{"formula": "dissociation of adsorbed HCl into adsorbed Cl and H on Rh(111) with 7.9 preadsorbed CO per nm²", "case": "surface cell area 1.01 nm²", "xc": "RPBE//rev-vdW-DF2", "reverse activation barrier from the separately adsorbed products [eV]": 0.93}
{"formula": "ideal flat IrAl(110) surface in the CsCl-type phase, free of adsorbates", "case": "surface unit cell of area 101 Å²", "xc": "r2SCAN meta-GGA", "relaxation of the top interlayer spacing (negative if it contracts) [%]": 1.0}